Calculated properties

compound	symmetry	system	theory	remark	result
vacancy-ordered double perovskite Rb2SeBr6	-	-	DFT-PBEsol	-	mean atomic volume 31.9 Å³/atom
tetragonal AlSc2YC	P4/mmm, No. 123	-	DFT-PBEsol	-	E_form -0.55 eV atom⁻¹
hexagonal RuTiAs	P-62m, No. 189	-	PET-OMat-S (machine-learned potential)	-	Hill shear modulus 71.11 GPa; polycrystalline Young's modulus (Hill) 189.3 GPa; C11 301.2 GPa; C12 135.2 GPa; C13 135.4 GPa; C33 267.6 GPa
orthorhombic ordered LiGa0.5Al0.5O2	Pmn2_1, No. 31	-	DFT-PBEsol	-	effective mass of electrons 0.42 m_0
MnCoLi2	P4/mmm	-	rVV10	without LO-TO splitting	highest phonon wavenumber at q = 0 (without LO–TO splitting) 489 cm^-1
SnCu2SbBi2	Cm	-	PET-MAD-S 1.6 (machine-learned potential)	-	lowest zone-centre optic mode frequency (negative when imaginary) 38.02 cm^-1
Ta8Ru3Zn	P4/mmm	at 12 GPa	DFT-PBEsol	-	density of states within about 0.4 eV of the Fermi energy 0.694 states/eV per atom
orthorhombic chromium sulfide chloride	Pmmn, No. 59	-	PBEsol+SOC	-	net magnetic moment μ 1.00 μB/atom